Calculations on the zinc chromium oxide ZnCrO4 (I41/amd, tetragonal) with DFT (r2SCAN) yield a formation energy per atom of -1.68 eV/atom.
With r2SCAN+U, we obtain for the barium ytterbium nickel oxide BaYb2NiO5 (Immm, orthorhombic) a formation energy per atom of -2.89 eV/atom.
With r2SCAN+rVV10, we obtain for the tantalum nickel phosphide Ta4NiP (P4/mcc, tetragonal) a formation energy per atom of -0.52 eV/atom.
With DFT (r2SCAN), we obtain for the strontium cobalt ruthenium oxide Sr2CoRuO6 (I4/m, tetragonal) a formation energy per atom of -2.08 eV/atom.
With DFT (PBE), we obtain for the scandium vanadium oxide ScVO3 (Pnma, orthorhombic) a formation energy per atom of -2.84 eV/atom.
Calculations on BaC2O5 (P2/c, monoclinic) with DFT (r2SCAN) yield a formation energy per atom of -1.97 eV/atom.
With HSE06+D3, we obtain for tetragonal BiClO (P4/nmm, tetragonal) a formation energy per atom of -1.35 eV/atom. When BiClO (P4/nmm) is measured, the formation enthalpy is -1.27 eV/atom (298 K).
Calculations on the hafnium zirconium nitride Hf3Zr3N (R-3, rhombohedral) with DFT (PBEsol) yield a formation energy per atom of -0.58 eV/atom.
With DFT (r2SCAN), we obtain for LuAgCd intermetallic (P-62m, hexagonal) a formation energy per atom of -0.29 eV/atom.
With r2SCANh, we obtain for the lanthanum scandium selenide LaScSe3 (Pnma, orthorhombic) a formation energy per atom of -2.16 eV/atom.
Calculations on the potassium iridium silicide KIr2Si2 (I4/mmm, tetragonal) with DFT (r2SCAN) yield a formation energy per atom of -0.56 eV/atom.
With r2SCAN+rVV10, we obtain for Ba4Fe2I5Te4 (I4/m, tetragonal) a formation energy per atom of -1.48 eV/atom.
Calculations on the rhodium iridium antimonide RhIrSb2 (P21/m, monoclinic) (nonmagnetic calculation) with DFT (r2SCAN) yield a formation energy per atom of -0.36 eV/atom.
Calculations on Sb8Te9 (R-3m) with r2SCAN+rVV10 yield a formation energy per atom of -0.12 eV/atom.
Calculations on Ba3AlSiH5 (R3m) with DFT (r2SCAN) yield a formation energy per atom of -0.57 eV/atom.
Calculations on Na2O5SiV (P4/nmm, tetragonal) with DFT (r2SCAN) yield a formation energy per atom of -2.62 eV/atom.
With DFT (r2SCAN), we obtain for EuSiB2O6 (P1) a formation energy per atom of -2.88 eV/atom.
Calculations on cementite (CFe3) (Pnma, orthorhombic) with DFT (r2SCAN) yield a formation energy per atom of 0.21 eV/atom. In experiments on it, the formation enthalpy is 24 kJ/mol, or 0.0622 eV/atom (orthorhombic).
Calculations on FMnO3P (P63mc, hexagonal) with r2SCAN+rVV10 yield a formation energy per atom of -2.48 eV/atom.
Calculations on Ac2I3Sb (Pc, monoclinic) with r2SCAN+D4 yield a formation energy per atom of -1.55 eV/atom.
Calculations on Ti2MnFeCo4 (P4/mmm) with DFT (r2SCAN) yield a formation energy per atom of -0.33 eV/atom.
With DFT (r2SCAN), we obtain for C2N2Ta3U (P63/mmc, hexagonal) a formation energy per atom of -1.03 eV/atom.
Calculations on the manganese iron chloride Mn2FeCl6 (P-31m, trigonal) with r2SCAN+U yield a formation energy per atom of -1.49 eV/atom.
With r2SCAN+rVV10, we obtain for the cesium rubidium strontium chloride Cs3RbSrCl6 (R-3c, rhombohedral) a formation energy per atom of -2.49 eV/atom.
Calculations on CeRu2Al intermetallic (Fm-3m, cubic) with DFT (r2SCAN) yield a formation energy per atom of -0.47 eV/atom.
Calculations on ordered Cs0.5Na0.5MnAs (P4/nmm, tetragonal) with r2SCAN+rVV10 yield a formation energy per atom of -0.63 eV/atom.
Calculations on BF6Na (C2/m, monoclinic) with DFT (r2SCAN) yield a formation energy per atom of -2.37 eV/atom.
Calculations on K2Te (Fm-3m) with r2SCAN+rVV10 yield a formation energy per atom of -1.21 eV/atom.
Calculations on Os6Ir intermetallic (Pnma, orthorhombic) with DFT (r2SCAN) yield a formation energy per atom of -0.01 eV/atom.
Calculations on the cobalt niobium oxide Co2Nb4O13 (P-1, triclinic) with r2SCAN+U yield a formation energy per atom of -2.48 eV/atom.
With DFT (r2SCAN), we obtain for the rubidium vanadium oxide RbV2O4 (I4/mmm, tetragonal) a formation energy per atom of -2.42 eV/atom.
With DFT (r2SCAN), we obtain for the lithium lanthanum sulfide LiLa5S8 (I-4, tetragonal) a formation energy per atom of -2.39 eV/atom.